{"formula": "single Bi atom on freestanding 1H-NbS2 monolayer with an S divacancy formed by removing the top and bottom S atoms of one column", "xc": "RPBE on rev-vdW-DF2 geometries", "remark": "the same calculation in r2SCAN+rVV10 missed its lab check", "Eb at the lowest-energy site, relative to the free atom (positive = bound) [eV]": 2.41, "saddle-point energy for permeation relative to the free atom [eV]": -0.05, "energy change from an adatom on the pristine sheet to the most stable site [eV]": -0.51, "ETS for penetration vs. adatom on the pristine sheet [eV]": 1.86}
{"formula": "non-crystalline InGaZnO4 formed by cooling at 3 kelvin per picosecond", "case": "In atom (bonded to 5 O; 3.42 Å from the defect) at an O vacancy (charge +2; the missing O was bonded to 1 In, 1 Ga and 1 Zn; nearest metals Zn at 2.2 Å, Ga at 2.5 Å, In at 2.7 Å, Ga at 3.2 Å and In at 3.4 Å)", "xc": "LAK on r²SCAN geometries", "remark": "such values missed their lab check, which had only other elements; a learned potential made the glass", "indium-115 quadrupolar coupling C_Q [MHz]": -123}
{"formula": "GaN", "sg": "P63mc", "case": "wurtzite phase, under uniaxial tensile stress in the [10-11] direction", "xc": "DFT-r2SCAN", "tensile Cauchy stress σ at a strain of 1% [GPa]": 2.58, "tensile Cauchy stress σ at a strain of 2.5% [GPa]": 6.53, "tensile Cauchy stress σ at a strain of 5% [GPa]": 13.1, "tensile Cauchy stress σ at a strain of 7.5% [GPa]": 19.3, "tensile Cauchy stress σ at a strain of 10% [GPa]": 25.1, "tensile Cauchy stress σ at a strain of 12.5% [GPa]": 30.2}
{"formula": "non-crystalline SiO2 with 4.1 surface OH groups per square nanometer", "case": "tricarbonyl(2,3-dimethylbutadiene)ruthenium adsorbed on a full inhibitor layer of trimethoxy(propyl)silane (bound by Si(nPr)(OMe)3 + H* → SiC5H13O2* + CH4O; 2.8 per nm²), less one molecule per cell,, cell footprint 1.45 nm²", "xc": "rev-vdW-DF2//r²SCAN+rVV10", "remark": "not checked against measurements; one patch of a glass that a learned potential made; the slab has a lower form", "non-dissociative adsorption energy (negative if bound) [eV]": -0.86}
{"formula": "bare AlN(000-1)-2×2 surface with Al adatoms", "case": "reaction Ga(CH3)3(g) → Ga(CH3)2* + CH3* (dissociative adsorption; Ga(CH3)2 goes to the N rest atom and CH3 to the Al adatom) at an adatom and the nearest rest atom (bare Al and bare N), cell cross-section 1.00 nm² parallel to the surface", "xc": "r²SCAN+rVV10", "transition-state interatomic distance of the Ga–N bond made in the reaction [angstrom]": 1.98, "transition-state interatomic distance of the C–Al bond made in the reaction [angstrom]": 2.20, "R(Ga-C) in the transition-state geometry, bond broken [angstrom]": 2.17, "lower bound on the TS imaginary frequency [1/cm]": 141}
{"formula": "intermediate of the gas-phase ligand exchange RhCl(CO)2 + Al(N(CH3)2)3 → Rh(N(CH3)2)(CO)2 + Al(N(CH3)2)2Cl", "case": "in the singlet state, with the new bonds and those yet to be cleaved", "xc": "ωB97M-V//ωB97X-D3(BJ)", "remark": "not checked against measurements", "ΔH(298 K) relative to separated reactants [kJ mol⁻¹]": -237.7}
{"formula": "bare Cu(111)", "case": "reaction HfCl4 → HfCl3* + Cl*, 0.88 nm² cell", "xc": "optB88-vdW//r²SCAN+rVV10", "remark": "r2SCAN+rVV10 missed its lab check on barriers", "activation barrier from the adsorbed state [eV]": 0.08, "energy of the transition state with respect to the separated reactants [eV]": -0.70}
{"formula": "amorphous In3GaZn2O8 capped with amorphous Al2O3", "case": "O atom (bonded to 1 H at 1.00 Å, 1 Al at 2.04 Å and 2 In at 2.16 to 2.48 Å; bonded to the added H; 0.7 Å into the amorphous In3GaZn2O8 from the interface) at an O vacancy with added 2 H (charge +3; spin moment 1 μB; 1.9 Å into the amorphous In3GaZn2O8 from the interface) in a stack", "xc": "HSE06 ΔSCF", "remark": "atoms' shifts narrowly missed their lab check; one small model of the interface; the mean of any spin-split line; includes a wider rearrangement of the stack; the passivant doesn't stay bonded at the defect", "EB − ⟨EB⟩ for O 1s (average taken inside the amorphous In3GaZn2O8 without the defect) [eV]": 1.70}